DFT results

Formula  Functional  Remark  Log10 of the high-pressure rate constant in s⁻¹ (200 °C)  Log10 of the high-pressure rate constant in s⁻¹ (300 °C)  Log10 of the high-pressure rate constant in s⁻¹ (400 °C)
gas-phase reaction Si(NHEt)(NMe2)3 → Si(NH2)(NMe2)3 + C2H4  transition-state theory on r²SCAN-D4//PBE0-D3(BJ)  not checked against measurements  -17.8  -12.4  -8.5
gas-phase reaction SnH3(SiMe3) → SnH2 + SiHMe3  transition-state theory on PBE0-D3(BJ)  not checked against measurements  -0.3  2.0  3.7
gas-phase reaction Se(iBu)2 → SeH(iBu) + Me2C=CH2  transition-state theory on ωB97M(2)//PBE0-D3(BJ)  not checked against measurements  -17.9  -12.2  -8.2
the gas-phase reaction AlH2(OMe) → AlH3 + HCHO  transition-state theory on r²SCAN-D4//PBE0-D3(BJ)  not checked against measurements; the saddle lies below the separated products  -8.7  -4.3  -1.2